* GaOF (P21/c): r2SCAN mean net atomic charge of Ga from Bader analysis 2.08 e, mean net atomic charge of O from Bader analysis -1.31 e, mean net atomic charge of F from Bader analysis -0.77 e